With DFT-r2SCAN, we obtain for ZrNbC2 (No. 166) (spin-orbit: if heavy) a phonon-limited resistivity at room temperature along the most conductive direction (r2SCAN, with any spin-orbit correction) of 20.12 micro-ohm cm, a maximum-to-minimum directional resistivity ratio from r2SCAN with any spin-orbit coupling correction of 1.19, a Ziman resistivity ρe-ph at T = 77 K (r²SCAN plus SOC correction, if any) of 2.07 micro-ohm cm, a phonon-limited TCR at room temperature of 0.450 % per K, a Drude relaxation time at room temperature (r2SCAN, with any spin-orbit correction) of 6.7 fs and a plasma frequency (r2SCAN, with any SOC correction) of 5.69 eV.
With DFT-r2SCAN, we obtain for NiCu2Zn (I4/mmm) (spin-orbit: if heavy) a phonon-limited resistivity at room temperature along the most conductive direction (r2SCAN, with any spin-orbit correction) of 3.59 micro-ohm cm, a maximum-to-minimum directional resistivity ratio from r2SCAN with any spin-orbit coupling correction of 1.06, a Ziman resistivity ρe-ph at T = 77 K (r²SCAN plus SOC correction, if any) of 0.55 micro-ohm cm, a temperature coefficient of the phonon-limited resistivity at room temperature (r2SCAN, with any spin-orbit correction) of 0.364 % per K, a Drude relaxation time at room temperature (r2SCAN, with any spin-orbit correction) of 25.7 fs and a plasma frequency (r2SCAN, with any SOC correction) of 7.15 eV.
With DFT-r2SCAN, we obtain for CsCl-type LiAg (Pm-3m) (spin-orbit: if heavy) a phonon-limited resistivity at room temperature along the most conductive direction (r2SCAN, with any spin-orbit correction) of 7.64 micro-ohm cm, a maximum-to-minimum directional resistivity ratio from r2SCAN with any spin-orbit coupling correction of 1.00, a Ziman resistivity ρe-ph at T = 77 K (r²SCAN plus SOC correction, if any) of 1.49 micro-ohm cm, a temperature coefficient of the phonon-limited resistivity at room temperature (r2SCAN, with any spin-orbit correction) of 0.362 % per K, an electron momentum relaxation time at room temperature (Drude model) of 10.7 fs and a ħω_p (r²SCAN) of 7.74 eV.
Calculations on MgPdBe4 (F-43m) (spin-orbit: if heavy) with DFT-r2SCAN yield a phonon-limited resistivity at room temperature along the most conductive direction (r2SCAN, with any spin-orbit correction) of 28.28 micro-ohm cm, a maximum-to-minimum directional resistivity ratio from r2SCAN with any spin-orbit coupling correction of 1.00, a Ziman resistivity ρe-ph at T = 77 K (r²SCAN plus SOC correction, if any) of 2.00 micro-ohm cm, a phonon-limited TCR at room temperature of 0.490 % per K, a Drude relaxation time at room temperature (r2SCAN, with any spin-orbit correction) of 40.8 fs and a plasma frequency (r2SCAN, with any SOC correction) of 2.06 eV.
With DFT-r2SCAN, we obtain for Zr2ZnIn3 (No. 65) a phonon-limited resistivity at room temperature along the most conductive direction (r2SCAN, with any spin-orbit correction) of 14.50 micro-ohm cm.
Calculations on Zr3B3N (No. 63) (spin-orbit: if heavy) with DFT-r2SCAN yield a phonon-limited resistivity at room temperature along the most conductive direction (r2SCAN, with any spin-orbit correction) of 36.66 micro-ohm cm, a maximum-to-minimum directional resistivity ratio from r2SCAN with any spin-orbit coupling correction of 1.64, a Ziman resistivity ρe-ph at T = 77 K (r²SCAN plus SOC correction, if any) of 4.08 micro-ohm cm, a temperature coefficient of the phonon-limited resistivity at room temperature (r2SCAN, with any spin-orbit correction) of 0.442 % per K, a Drude relaxation time at room temperature (r2SCAN, with any spin-orbit correction) of 9.8 fs and a plasma frequency (r2SCAN, with any SOC correction) of 3.34 eV.
With DFT-r2SCAN, we obtain for Pd2MoO4 (C2/c) (spin-orbit: if heavy) a phonon-limited resistivity at room temperature along the most conductive direction (r2SCAN, with any spin-orbit correction) of 8.75 micro-ohm cm, a maximum-to-minimum directional resistivity ratio from r2SCAN with any spin-orbit coupling correction of 41.87, a Ziman resistivity ρe-ph at T = 77 K (r²SCAN plus SOC correction, if any) of 2.13 micro-ohm cm, a temperature coefficient of the phonon-limited resistivity at room temperature (r2SCAN, with any spin-orbit correction) of 0.395 % per K, an electron momentum relaxation time at room temperature (Drude model) of 34.8 fs and a ħω_p (r²SCAN) of 3.18 eV.
With DFT-r2SCAN, we obtain for ScGeO (No. 129) (spin-orbit: if heavy) a phonon-limited resistivity at room temperature along the most conductive direction (r2SCAN, with any spin-orbit correction) of 8.38 micro-ohm cm, a maximum-to-minimum directional resistivity ratio from r2SCAN with any spin-orbit coupling correction of 74.10, a Ziman resistivity ρe-ph at T = 77 K (r²SCAN plus SOC correction, if any) of 1.90 micro-ohm cm, a temperature coefficient of the phonon-limited resistivity at room temperature (r2SCAN, with any spin-orbit correction) of 0.365 % per K, a Drude relaxation time at room temperature (r2SCAN, with any spin-orbit correction) of 9.0 fs and a plasma frequency (r2SCAN, with any SOC correction) of 6.60 eV.
Calculations on Sc7Zn2B10 (Cmmm) (spin-orbit: if heavy) with DFT-r2SCAN yield a phonon-limited resistivity at room temperature along the most conductive direction (r2SCAN, with any spin-orbit correction) of 16.03 micro-ohm cm, a maximum-to-minimum directional resistivity ratio from r2SCAN with any spin-orbit coupling correction of 4.67, a Ziman resistivity ρe-ph at T = 77 K (r²SCAN plus SOC correction, if any) of 1.86 micro-ohm cm, a phonon-limited TCR at room temperature of 0.462 % per K, a Drude relaxation time at room temperature (r2SCAN, with any spin-orbit correction) of 13.7 fs and a plasma frequency (r2SCAN, with any SOC correction) of 4.05 eV.
Calculations on Sc2VB4N (No. 166) (spin-orbit: if heavy) with DFT-r2SCAN yield a phonon-limited resistivity at room temperature along the most conductive direction (r2SCAN, with any spin-orbit correction) of 11.53 micro-ohm cm, a maximum-to-minimum directional resistivity ratio from r2SCAN with any spin-orbit coupling correction of 2.16, a Ziman resistivity ρe-ph at T = 77 K (r²SCAN plus SOC correction, if any) of 0.49 micro-ohm cm, a phonon-limited TCR at room temperature of 0.536 % per K, a Drude relaxation time at room temperature (r2SCAN, with any spin-orbit correction) of 23.5 fs and a plasma frequency (r2SCAN, with any SOC correction) of 3.85 eV.
With DFT-r2SCAN, we obtain for RhAl3 (No. 194) a phonon-limited resistivity at room temperature along the most conductive direction (r2SCAN, with any spin-orbit correction) of 14.07 micro-ohm cm.
With DFT-r2SCAN, we obtain for cubic perovskite CaNiH3 (spin-orbit: if heavy) a phonon-limited resistivity at room temperature along the most conductive direction (r2SCAN, with any spin-orbit correction) of 2.56 micro-ohm cm, a maximum-to-minimum directional resistivity ratio from r2SCAN with any spin-orbit coupling correction of 1.00, a Ziman resistivity ρe-ph at T = 77 K (r²SCAN plus SOC correction, if any) of 0.12 micro-ohm cm, a phonon-limited TCR at room temperature of 0.806 % per K, a Drude relaxation time at room temperature (r2SCAN, with any spin-orbit correction) of 69.8 fs and a plasma frequency (r2SCAN, with any SOC correction) of 5.23 eV.